Computed values

Compound & Space group & Case & Method & Remark & Result \\
\hline
W & Pm-3n & diffusion of interstitial lithium & DFT-r2SCAN & - & QB(Li, TS) from Bader charge analysis 0.74 e; magnetic moment of Li at the transition state 0 μB; saddle-point relaxation volume 10.3 Å^3; minimum Li-W distance at the transition state 2.01 Å \\
AlRh & Pm-3m & vacancy-mediated lithium diffusion, substitutional on the Al site, paired with V_Al & DFT-r2SCAN & - & QB(Li, TS) from Bader charge analysis 0.85 e; magnetic moment of Li at the transition state 0 μB; saddle-point relaxation volume -1.4 Å^3; minimum Li-Rh distance at the transition state 2.59 Å; minimum Li-Al distance at the transition state 2.92 Å \\
Li_i in amorphous MoN & - & inserted into the largest voids, then relaxed, average over sites & DFT-r2SCAN & a learned potential made the glass & Bader charge of Li at rest 0.87 e; volume enclosed by the zero-flux surfaces around Li at its equilibrium site 2.9 Å^3; local magnetic moment of Li in the relaxed position 0 μB; first-neighbour distance of the Li atom at its local energy minimum 1.99 Å \\
GaN & - & arsenic substitutional on nitrogen adjacent to a lithium substitutional on gallium, charge 0, atom: Li with 3 N at 1.91 to 1.94 Å, 1 As at 2.39 Å and 2 Ga at 2.55 Å, part of the defect & DFT-r2SCAN & HSE06 may give another structure & net Bader charge on Li in the ground state 0.81 e \\
an extra Li atom in amorphous W50Si20N30 & - & relaxed from the largest voids, mean over sites & DFT-r2SCAN & a learned potential made the glass & q_Bader(Li) at the lowest-barrier saddle point 0.83 e; Li Bader volume in the transition state for the lowest-barrier migration hop 2.6 Å^3; magnetic moment of Li at the saddle point of the jump with the lowest migration barrier 0 μB; nearest-neighbour distance of Li at the saddle point of the lowest-barrier hop 1.90 Å \\